crystal  system  method  remark  carbon-13 contact hyperfine coupling [MHz]  dipolar ¹³C hyperfine coupling constant T (A∥ = a_iso + 2T) [MHz]
4H-silicon carbide  nearest-neighbor Mg_Si–Mg_Si pair, 4H polytype, charge +1, spin 5/2, on the hexagonal site of Si and the quasi-cubic site of Si, about Cs symmetry, nucleus: C with 3 Si at 1.84 to 1.86 Å and 1 Mg at 2.11 Å, 3.46 Å from the atom with the most spin, mean of 2 alike  r²SCAN on HSE06 geometries  in a test radical the isotropic part was over 25% off the all-electron value  12.5  8.22